Relaxed structures from a DFT study of Mn at the Σ9 (114)[1-10] symmetric tilt grain boundary in fcc Rh

They can include metastable forms and reference structures, such as a clean host or a free molecule. Learned potentials proposed many of the starting structures, and made any amorphous part.

A bicrystal and its third vector (MnRh215, net moment 2.7 μB), relaxed in r2SCAN:
216
Lattice="10.7498 0 0 5.3749 11.4019 0.003 0 0.0065 24.5115" pbc="T T T"
Rh 3.359 2.843 0.064
Rh 6.046 2.842 0.064
Rh 8.735 2.842 0.064
Rh 11.422 2.843 0.064
Rh 6.047 10.68 0.656
Rh 8.734 10.68 0.656
Rh 11.422 10.68 0.659
Rh 14.109 10.68 0.659
Rh 3.359 6.333 1.08
Rh 6.047 6.331 1.08
Rh 8.734 6.331 1.08
Rh 11.422 6.333 1.08
Rh 2.016 1.375 1.725
Rh 4.702 1.374 1.724
Rh 7.39 1.374 1.724
Rh 10.079 1.374 1.724
Rh 2.014 4.123 2.221
Rh 4.702 4.126 2.223
Rh 7.39 4.126 2.217
Rh 10.077 4.126 2.224
Rh 6.046 8.624 2.242
Rh 8.733 8.624 2.242
Rh 11.421 8.625 2.243
Rh 14.107 8.625 2.243
Rh 6.046 11.061 3.193
Rh 8.735 11.061 3.194
Rh 11.421 11.064 3.198
Rh 14.11 11.064 3.197
Rh 4.702 6.621 3.373
Rh 7.39 6.621 3.373
Rh 10.079 6.621 3.373
Rh 12.765 6.621 3.374
Rh 3.359 2.267 3.843
Rh 6.048 2.271 3.839
Rh 8.733 2.271 3.838
Rh 11.422 2.267 3.843
Rh 4.704 9.165 4.446
Rh 7.39 9.164 4.45
Rh 10.076 9.165 4.446
Rh 12.765 9.167 4.449
Rh 6.047 4.726 4.649
Rh 8.732 4.726 4.649
Rh 3.358 4.726 4.655
Rh 11.421 4.726 4.654
Rh 2.016 0.375 5.325
Rh 4.711 0.376 5.317
Rh 7.391 0.377 5.326
Rh 10.071 0.376 5.317
Rh 6.044 7.223 5.626
Rh 8.737 7.222 5.626
Rh 11.423 7.228 5.628
Rh 14.108 7.228 5.628
Rh 2.015 2.846 6.133
Rh 4.706 2.851 6.123
Rh 7.39 2.85 6.129
Rh 10.075 2.851 6.123
Rh 6.048 9.88 6.633
Rh 8.732 9.88 6.633
Rh 11.42 9.88 6.634
Rh 14.111 9.88 6.634
Rh 4.707 5.33 6.918
Rh 7.39 5.323 6.924
Rh 10.074 5.33 6.918
Rh 12.765 5.321 6.928
Rh 0.671 0.974 7.588
Rh 3.361 0.974 7.588
Rh 6.046 0.975 7.599
Rh 8.737 0.974 7.599
Rh 4.705 7.942 7.814
Rh 7.391 7.925 7.809
Rh 10.076 7.942 7.814
Rh 12.766 7.936 7.814
Rh 3.36 3.433 8.395
Rh 6.043 3.43 8.404
Rh 8.738 3.43 8.404
Rh 11.421 3.434 8.395
Rh 7.391 10.489 8.886
Rh 10.07 10.493 8.89
Rh 12.765 10.49 8.889
Rh 15.461 10.493 8.89
Rh 3.36 6.041 9.056
Rh 6.045 6.034 9.054
Rh 8.736 6.034 9.054
Rh 11.421 6.041 9.056
Rh 7.391 1.577 10.035
Rh 6.049 8.475 10.018
Rh 8.734 8.475 10.018
Rh 11.42 8.482 10.018
Rh 14.112 8.481 10.018
Mn 2.016 1.572 10.055
Rh 4.682 1.574 10.059
Rh 10.101 1.574 10.06
Rh 4.694 4.313 10.516
Rh 7.391 4.313 10.516
Rh 10.087 4.313 10.516
Rh 12.766 4.317 10.514
Rh 6.044 10.747 11.2
Rh 8.737 10.747 11.201
Rh 11.42 10.765 11.188
Rh 14.11 10.765 11.188
Rh 3.36 6.416 11.593
Rh 6.048 6.412 11.586
Rh 8.732 6.412 11.585
Rh 11.42 6.416 11.592
Rh 3.358 2.889 12.216
Rh 6.043 2.882 12.205
Rh 8.736 2.882 12.205
Rh 11.421 2.888 12.215
Rh 4.696 8.537 12.335
Rh 7.39 8.544 12.329
Rh 10.084 8.537 12.335
Rh 12.764 8.555 12.325
Rh 2.015 0.732 12.901
Rh 4.7 0.74 12.909
Rh 7.39 0.741 12.903
Rh 10.08 0.74 12.908
Rh 7.391 5.093 13.347
Rh 12.765 5.084 13.34
Rh 4.708 5.102 13.353
Rh 10.073 5.102 13.353
Rh 6.045 10.039 13.974
Rh 8.735 10.039 13.974
Rh 11.421 10.043 13.976
Rh 14.108 10.043 13.976
Rh 2.016 2.791 14.503
Rh 4.706 2.795 14.506
Rh 7.39 2.795 14.501
Rh 10.075 2.795 14.506
Rh 6.048 7.291 14.496
Rh 8.734 7.291 14.497
Rh 11.422 7.294 14.493
Rh 14.11 7.294 14.493
Rh 4.703 0.354 15.45
Rh 7.39 0.355 15.447
Rh 10.078 0.354 15.45
Rh 2.016 0.349 15.457
Rh 3.358 4.795 15.639
Rh 6.048 4.796 15.641
Rh 8.733 4.795 15.641
Rh 11.423 4.795 15.639
Rh 7.391 9.148 16.098
Rh 4.703 9.151 16.102
Rh 10.08 9.151 16.102
Rh 12.766 9.151 16.099
Rh 3.359 2.249 16.704
Rh 6.046 2.25 16.703
Rh 8.735 2.25 16.703
Rh 11.422 2.249 16.704
Rh 4.701 6.69 16.917
Rh 7.39 6.69 16.919
Rh 10.077 6.69 16.917
Rh 12.764 6.691 16.914
Rh 6.045 11.038 17.583
Rh 8.735 11.037 17.583
Rh 11.421 11.038 17.583
Rh 14.108 11.038 17.583
Rh 2.016 4.19 17.89
Rh 4.703 4.19 17.89
Rh 7.391 4.188 17.892
Rh 10.078 4.19 17.89
Rh 6.046 8.566 18.386
Rh 8.734 8.566 18.386
Rh 11.422 8.566 18.386
Rh 14.108 8.566 18.386
Rh 2.015 1.537 18.886
Rh 4.703 1.536 18.887
Rh 7.39 1.538 18.885
Rh 10.076 1.536 18.887
Rh 3.36 6.094 19.188
Rh 6.047 6.094 19.189
Rh 8.734 6.094 19.189
Rh 11.421 6.094 19.188
Rh 7.391 10.441 19.855
Rh 10.078 10.441 19.856
Rh 12.766 10.442 19.856
Rh 15.454 10.441 19.856
Rh 3.359 3.476 20.071
Rh 6.046 3.476 20.072
Rh 8.734 3.476 20.072
Rh 11.421 3.477 20.071
Rh 4.702 7.982 20.668
Rh 7.389 7.982 20.668
Rh 10.077 7.982 20.668
Rh 12.764 7.983 20.668
Rh 0.671 0.932 21.139
Rh 3.358 0.932 21.139
Rh 6.046 0.931 21.14
Rh 8.734 0.931 21.14
Rh 4.702 5.374 21.319
Rh 7.39 5.374 21.319
Rh 10.078 5.374 21.319
Rh 12.765 5.375 21.319
Rh 2.015 2.936 22.273
Rh 4.702 2.936 22.273
Rh 7.39 2.935 22.273
Rh 10.077 2.936 22.273
Rh 6.045 9.838 22.288
Rh 8.734 9.838 22.288
Rh 11.421 9.836 22.289
Rh 14.107 9.836 22.289
Rh 3.359 7.09 22.787
Rh 6.047 7.091 22.787
Rh 8.734 7.091 22.787
Rh 11.421 7.09 22.787
Rh 2.016 0.641 23.432
Rh 4.703 0.642 23.433
Rh 7.39 0.642 23.434
Rh 10.078 0.642 23.433
Rh 4.703 4.992 23.856
Rh 7.39 4.992 23.855
Rh 10.078 4.992 23.856
Rh 12.766 4.993 23.856
Rh 12.766 8.558 24.449
Rh 4.703 8.556 24.451
Rh 7.39 8.555 24.45
Rh 10.078 8.556 24.451

A bicrystal and its third vector (MnRh53, net moment 3.2 μB), relaxed in r2SCAN:
54
Lattice="2.6874 0 0 0 11.4019 0.0097 0 0.0207 24.5463" pbc="T T T"
Rh 0.672 2.845 0.059
Rh 0.672 10.687 0.657
Rh 0.672 6.339 1.078
Rh 2.016 1.38 1.721
Rh 2.016 4.133 2.21
Rh 0.673 8.633 2.244
Rh 0.672 11.068 3.195
Rh 2.016 6.628 3.372
Rh 0.672 2.276 3.838
Rh 2.016 9.171 4.455
Rh 0.672 4.73 4.646
Rh 2.016 0.37 5.312
Rh 0.672 7.231 5.626
Rh 2.016 2.852 6.129
Rh 0.672 9.884 6.65
Rh 2.016 5.342 6.915
Rh 0.672 0.981 7.583
Rh 2.016 7.933 7.824
Rh 0.672 3.424 8.384
Rh 2.016 10.507 8.909
Rh 0.672 6.029 9.052
Rh 0.672 8.482 10.039
Mn 2.016 1.572 10.086
Rh 2.016 4.289 10.502
Rh 0.672 10.73 11.239
Rh 0.672 6.393 11.578
Rh 0.672 2.928 12.256
Rh 2.016 8.502 12.374
Rh 2.016 0.758 12.912
Rh 2.016 5.149 13.388
Rh 0.672 10.065 13.982
Rh 2.016 2.824 14.529
Rh 0.672 7.323 14.554
Rh 2.016 0.378 15.475
Rh 0.672 4.816 15.677
Rh 2.016 9.183 16.126
Rh 0.672 2.274 16.729
Rh 2.016 6.717 16.949
Rh 0.672 11.071 17.608
Rh 2.016 4.213 17.925
Rh 0.672 8.596 18.416
Rh 2.016 1.568 18.916
Rh 0.672 6.121 19.22
Rh 2.016 10.471 19.881
Rh 0.672 3.508 20.105
Rh 2.016 8.011 20.694
Rh 0.672 0.961 21.168
Rh 2.016 5.406 21.353
Rh 2.016 2.967 22.305
Rh 0.672 9.867 22.319
Rh 0.672 7.126 22.818
Rh 2.016 0.67 23.46
Rh 2.016 5.026 23.889
Rh 2.016 8.592 24.485
